First-principles data

## Mo2NbS3Se3 in P3m1, no. 156, uniaxial strain ∥ [1-100]: +1%, transverse dimensions constant
HSE06+D3(BJ) results
electronic density of states near the Fermi level (within about 0.2 eV): 0.209 states/eV per atom

## ScNbMnFe in P-43m
MACE-MPA-0 (machine-learned potential) results
bulk modulus: 121 GPa

## Sn3Cu7Co2 in Imm2, no. 44
DFT (LDA) results
net magnetic moment μ: 0.00 μB/atom

## C10H8I2N2Pt in C2/c, at 2 GPa
HSE06+D3(BJ) results
remark: doubtful
m_h* (harmonic average over directions): 1.969 m0